DFT results

[vdW-DF-cx] Pd2S3 (Pmmn): density = 4.89 g/cm3, formation energy ΔEcp relative to the most competing phases = 69 meV per atom
[DFT (PBEsol)] La1 Mg1 Pd1 (P-62m, no. 189): shear elastic modulus = 24 GPa, Young's modulus E = 64 GPa
[r2SCAN meta-GGA] Pd5 V3 (Pbam, no. 55): largest atom-resolved magnetic moment = 2.02 μB, magnetization = 0.00 T, absolute spin polarisation at the Fermi level = 0.00 %
[r2SCAN meta-GGA] In4 Ir1 La1 (Cmcm, no. 63), (0 1 0) slab (remark: on (010), next to In and La): activation barrier Ea for N₂(ads) dissociation calculated with the r2SCAN functional = 1.60 eV, activation barrier Ea for dissociative adsorption of N₂(g) calculated with the r2SCAN functional = 1.28 eV, r²SCAN transition state energy for dissociative chemisorption of N₂ = 1.275 eV
[r2SCAN meta-GGA] N4 Zn1 Zr6 (Cmcm, no. 63), Vac_N×, N-rich: energy of formation = 3.65 eV
[G₀W₀@r2SCAN (with r2SCAN's spin-orbit coupling added)] Au1 P1 Si1 (R3m, no. 160): calculated spin-orbit-corrected G0W0 minimum direct gap = 1.55 eV, calculated energy of the minimum direct gap above Eg in G₀W₀ with SO coupling = 0.15 eV
[r2SCAN meta-GGA] La3MgN (Pm-3m): density = 5.43 g/cm3, formation energy ΔEcp relative to the most competing phases = -35 meV per atom, cohesion energy = 4.37 eV/atom, density of states at the Fermi energy = 0.86 per eV per atom
[r2SCAN meta-GGA] C2 K2 O4 (Pbam, no. 55): shear elastic modulus = 12 GPa, Young's modulus E = 32 GPa